Computed values

formula, symmetry, functional, remark, result, measured
WC-type MoC, -, r2SCAN meta-GGA, -, phonon contribution to the basal-plane electrical resistivity at 300 K 7.832 uOhm cm; phonon resistivity ρph parallel to c at T = 300 K 10.11 uOhm cm; electron-phonon coupling parameter 0.182; electron mean free path at 300 K 22.64 nm, "MoC (hexagonal): resistivity = 50 μΩ cm; MoC (phase not stated): resistivity = 49 μΩ cm (293 K), electron–phonon coupling constant = 0.67"
TaMoN2, P-6m2, DFT (PBEsol), doubtful, phonon contribution to the basal-plane electrical resistivity at 300 K 38.52 uOhm cm; phonon resistivity ρph parallel to c at T = 300 K 26.63 uOhm cm; electron-phonon coupling parameter 1.057, -